Crystal	Case	Theory	Remark	Result
isolated Te⁰–Re⁰ atom pair	lowest electronic state found, relative to the separated-atom limit	scalar-relativistic PBE0	not checked against measurements	V(r = 0.9 Å) 481.6 eV; V(r = 1 Å) 307.0 eV
Ga-Zn-O in the amorphous phase (Ga:Zn at. ratio 2:1)	Ga atom (bonded to 4 O; 3.25 Å from the defect) at interstitial H (charge -1; as a hydroxyl; nearest metals Zn at 2.6 Å, Zn at 2.6 Å, Zn at 2.6 Å, Zn at 2.7 Å and Zn at 2.7 Å)	r²SCAN	such values missed their lab check; a learned potential made the glass; metals trap two of the electrons, and in HSE06 such forms are almost never as stable as charge +1; includes a lasting rearrangement of the glass	gallium-71 quadrupolar coupling C_Q 15.8 MHz; electric field gradient asymmetry parameter 0.28